At the r2SCAN meta-GGA level, Ge3PbSc4 (Cm) shows a formation energy per atom of -0.74 eV per atom. At the r2SCAN meta-GGA level, BaPdZn2Ge (Imm2) (at 2 GPa) shows an a-axis length of 4.460 Å, a b-axis lattice constant of 4.585 Å, a c-axis lattice parameter of 10.15 Å, a density of 7.154 g/cm3, a mean nearest-neighbour distance of 2.697 Å and an avg. NN distance at the Ge site (5 neighbors) of 2.564 Å. At the r2SCAN+D4 level, MgP2O6 (P-31m) shows an atomic volume of 8.5 Å³/atom. At the DFT (PBEsol) level, Al3GaN3P (Amm2) (external pressure of 3 GPa) shows an atomic volume of 12.5 Å³/atom. At the PBEsol+D3(BJ) level, BaCaO6RaS (F-43m) shows a formation energy per atom of -2.44 eV per atom. At the r2SCAN meta-GGA level, NbRu4TaTi2 (P4/mmm) shows a formation energy per atom of -0.58 eV per atom. At the HSE06 hybrid DFT level, Hg3STe3Zn (R3m) (biaxial ε_∥ = +1.2%, (11-20) plane) shows a computed band gap of 0.44 eV. At the vdW-DF3-opt1 level, Bi2BrLaO4 (P4/mmm) (+0.8% strain applied along the [100] axis) shows a computed band gap of 1.01 eV.